Computed values

According to r2SCAN meta-GGA, a tungsten-for-molybdenum substitution in pyrochlore Y$_2$Mo$_2$O$_7$ (1 of 8 replaced) has a lattice constant a of 10.27 Å, a mean distance from the doped site to its 6 nearest neighbours of 1.974 Å and a change in volume per atom of 0.169 %.
At the DFT (PBEsol) level, In5Al3As8 [Pm] shows a lattice constant a of 7.253 Å, a lattice constant b of 4.193 Å and a lattice constant c of 13.90 Å.
According to r2SCAN meta-GGA, InAl3P2As2 [P-4m2] has a lattice constant a of 4.013 Å and a lattice constant c of 11.38 Å.
According to r2SCAN meta-GGA, a tin-for-tantalum substitution (3-fold site) in hexagonal perovskite Ba$_5$Ta$_4$O$_{15}$ (1 of 4 replaced) has a lattice constant a of 5.790 Å, a lattice constant c of 11.99 Å, a mean distance from the doped site to its 3 nearest neighbours of 2.001 Å and a change in volume per atom of 0.831 %.
At the DFT (PBEsol) level, MgCdSeTe [R3m] shows a lattice constant a of 4.410 Å, a lattice constant c of 21.54 Å, a density of 4.713 g/cm³, a mean distance to the nearest neighbour of 2.667 Å and a mean distance from Cd to its 4 nearest neighbours of 2.736 Å.
According to DFT (PBEsol), RbScTl$_2$Cl$_6$ (rubidium scandium thallium chloride) [R3] has a lattice constant a of 7.606 Å and a lattice constant c of 19.07 Å.
At the r2SCAN meta-GGA level, a gold-for-niobium substitution in Nb$_2$GaC MAX phase (6.25% Au-doped) shows a lattice constant a of 3.130 Å, a lattice constant c of 13.73 Å, a mean distance from the doped site to its 3 nearest neighbours of 2.526 Å and a change in volume per atom of 0.758 %.
At the DFT (PBEsol) level, Ir substituting for Ru in NbRuNiAl [I-4m2] (1 in 8) shows a lattice constant a of 3.984 Å, a lattice constant c of 6.975 Å, a mean distance from the doped site to its 12 nearest neighbours of 2.709 Å and a change in volume per atom of 0.193 %.
At the r2SCAN meta-GGA level, N substituting for S (site 4 of 4) in K4PdP2S8 [P-1] (1 in 16) shows a lattice constant a of 6.488 Å, a lattice constant b of 6.959 Å, a lattice constant c of 8.978 Å, a mean distance from the doped site to its 2 nearest neighbours of 1.832 Å and a change in volume per atom of -0.476 %.
According to r2SCAN meta-GGA, a sheet of VMoNbS6 has a lattice constant a of 3.242 Å, a lattice constant b of 16.81 Å and a height between the outermost atoms of 3.139 Å.
According to HSE06 hybrid DFT, NaSbS2 [C2/m] has a lattice constant a of 6.834 Å, a lattice constant b of 3.943 Å, a lattice constant c of 7.108 Å, a density of 3.823 g/cm³, a mean distance to the nearest neighbour of 2.793 Å and a mean distance from S to its 6 nearest neighbours of 2.834 Å. In the lab, NaSbS2 (β, NaCl type, high-temperature modification, Fm-3m) shows a density of 3.54 g/cm³ (directly measured, not X-ray density).
At the DFT (PBEsol) level, a carbon-for-nitrogen substitution (next to 3 Cr and 3 Ti) in CrTi$_2$ZrN$_4$ (chromium titanium zirconium nitride) [R3m] (1 of 16 replaced) shows a lattice constant a of 3.048 Å, a lattice constant c of 28.98 Å, a mean distance from the doped site to its 6 nearest neighbours of 2.073 Å and a change in volume per atom of 0.412 %.
According to r2SCAN meta-GGA, a vanadium-for-molybdenum substitution in WC-type MoC (1 of 18 replaced) has a lattice constant a of 2.905 Å, a lattice constant c of 2.811 Å, a mean distance from the doped site to its 6 nearest neighbours of 2.174 Å and a change in volume per atom of -0.566 %.
According to r2SCAN meta-GGA, Rb2InBiBr6 [R3] has a lattice constant a of 8.286 Å and a lattice constant c of 20.28 Å.
According to r2SCAN meta-GGA, Zr$_3$TiWSi$_3$ (zirconium titanium tungsten silicide) [P$\bar{6}$c2] has a lattice constant a of 7.756 Å and a lattice constant c of 5.283 Å.
At the HSE06 hybrid DFT level, RbBeCl$_3$ (rubidium beryllium chloride) [C2/m] shows a lattice constant a of 11.36 Å, a lattice constant b of 8.879 Å and a lattice constant c of 5.469 Å.
At the r2SCAN meta-GGA level, O substituting for N (site 2 of 2) in Nb4Cr4CN3 [Amm2] (1 in 6) shows a lattice constant a of 3.020 Å, a lattice constant b of 6.053 Å, a lattice constant c of 14.74 Å, a mean distance from the doped site to its 6 nearest neighbours of 2.219 Å and a change in volume per atom of 0.169 %.
At the HSE06 hybrid DFT level, Cr substituting for Al (6-fold site) in sillimanite (Al2SiO5) [Pnma] (1 in 8) shows a lattice constant a of 7.712 Å, a lattice constant b of 5.799 Å, a lattice constant c of 7.523 Å, a mean distance from the doped site to its 6 nearest neighbours of 1.976 Å and a change in volume per atom of 1.226 %.
According to HSE06 hybrid DFT, KLiPdCl$_6$ (potassium lithium palladium chloride) [P312] has a lattice constant a of 6.385 Å and a lattice constant c of 6.963 Å.
According to DFT (PBEsol), ZrTiZnGa intermetallic [F222] (remark: doubtful: the k-mesh, or the interpolation on it, may be too coarse) has a lattice constant a of 5.830 Å and a lattice constant b of 5.861 Å.
At the r2SCAN meta-GGA level, Hg2ZnSe3 [P3m1] shows a lattice constant a of 4.235 Å and a lattice constant c of 10.49 Å.
According to r2SCAN meta-GGA, a zirconium-for-lanthanum substitution (next to 1 Ag and 2 Rh) in La$_8$Rh$_5$Ag intermetallic [I$\bar{4}$] (1 of 16 replaced) has a lattice constant a of 9.138 Å, a lattice constant c of 8.844 Å, a mean distance from the doped site to its 3 nearest neighbours of 2.721 Å and a change in volume per atom of -1.299 %.
At the DFT (PBEsol) level, Heusler Co$_2$MnGa shows a lattice constant a of 5.656 Å. When Co2MnGa (Fm-3m) is measured, a = 5.77 Å (L21, 298 K).
According to r2SCAN meta-GGA, K3Ni2F7 [I4/mmm] (remark: not the ground state) has a lattice constant a of 4.009 Å and a lattice constant c of 21.00 Å. In experiments on it, a = 4.015, c = 21.073 Å (Sr3Ti2O7 type).
At the HSE06 hybrid DFT level, a sulfur-for-oxygen substitution (6-fold site) in Ac$_2$O$_3$ (actinium oxide) [P$\bar{3}$m1] (1 of 27 replaced) shows a lattice constant a of 4.093 Å, a lattice constant c of 6.444 Å, a mean distance from the doped site to its 6 nearest neighbours of 2.946 Å and a change in volume per atom of 2.748 %.
According to DFT (PBEsol), a carbon-for-nitrogen substitution in Mg$_4$VN$_4$ (magnesium vanadium nitride) [P$\bar{4}$3m] (6.25% C-doped) has a lattice constant a of 4.782 Å, a mean distance from the doped site to its 5 nearest neighbours of 2.171 Å and a change in volume per atom of 0.332 %.
At the HSE06+D3 level, a selenium-for-sulfur substitution in CdI2-type SiS$_2$ (5.56% Se-doped) shows a lattice constant a of 3.268 Å, a lattice constant c of 5.989 Å, a mean distance from the doped site to its 3 nearest neighbours of 2.407 Å and a change in volume per atom of 1.006 %.
At the r2SCAN meta-GGA level, TiPt$_{12}$Sn$_3$ intermetallic [P4/mmm] shows a lattice constant a of 3.994 Å and a lattice constant c of 16.04 Å.
According to r2SCAN meta-GGA, CuInSn intermetallic [P4/nmm] has a lattice constant a of 4.487 Å and a lattice constant c of 6.393 Å.
At the DFT (PBEsol) level, CdSiP$_2$ [I$\bar{4}$2d] shows a lattice constant a of 5.648 Å and a lattice constant c of 10.49 Å. Experimentally, CdSiP2 (I-42d) has a = 5.678, c = 10.423 Å (tetragonal).
At the r2SCAN meta-GGA level, BaGa2B2O7 [R32] shows a lattice constant a of 5.045 Å, a lattice constant c of 25.67 Å, a density of 3.614 g/cm³, a mean distance to the nearest neighbour of 1.580 Å and a mean distance from Ga to its 4 nearest neighbours of 1.832 Å.
According to r2SCAN meta-GGA, ScNiSn [F-43m] has a lattice constant a of 6.138 Å.